{"formula": "HfTa2C3", "sg": "I4/mmm", "xc": "TPSS", "remark": "doubtful: it includes the strain energy of another functional's geometry", "heat of formation [eV per atom]": -0.86}
{"formula": "HfSSe", "sg": "P3m1", "case": "sheet, 1 layer", "xc": "PET-OMat-S+D3(BJ) (machine-learned potential)", "heat of formation [eV per atom]": -1.42}